Crystal, Space group, Case, Functional, Remark, Result
perovskite-type SrTiO3 co-doped on the Ti sublattice with 1 Zn and 2 Nb per 8 formula units, -, "lowest arrangement found, stress-free, space group P1, pseudocubic axes a ≤ b ≤ c, single domain at 0 K and fixed strain", DFT (PBEsol), "the same calculation in r2SCAN+rVV10 missed its lab check; functionals give different space groups; seems to include a switch that may be irreversible; the cell is polar, so this may be a frozen ferroelectric's response; omits the quantum motion that keeps real SrTiO3 non-polar", "large-signal permittivity along a over ±1 MV/cm 196; P(1 MV/cm) − P(0) along a in the stiffer sense 10.66 μC/cm2; dielectric energy density under 1 MV/cm applied in the less polarizable sense along a 4.08 J/cm³; dielectric polarisation induced along a by a 1 MV cm⁻¹ field in the higher-permittivity sense 23.87 μC/cm2; energy storage density at 1 MV/cm along the a axis, in the softer sense 3.90 J/cm³"
OH⁻ formation from HOCH2CH2OH by gas-phase DEA with loss of neutral CH2CH2OH, -, parent molecule: ethylene glycol, ωB97M-V//ωB97X-D3(BJ), not checked against measurements, thermodynamic threshold energy at 0 K 2.34 eV
freestanding MoS2 monolayer with adsorbed BCl3, -, "coverage 0.72 per nm², intact", rev-vdW-DF2//r2SCAN+rVV10, not checked against measurements, adsorption energy E_ads (negative = exothermic) -0.35 eV
β-silicon nitride, #176, "Mg–O defect pair (Mg_{Si}–O_{N}), charge +1, spin 1, on the N site with 3 Si at a mean 1.74 Å, about C1 symmetry, nucleus: Si with 4 N at 1.72 to 1.74 Å, 4.11 Å from the atom with the most spin, mean of 2 alike", DD-PBE0 on HSE06 geometries, -, Voronoi atomic spin population ρ 0.000 electrons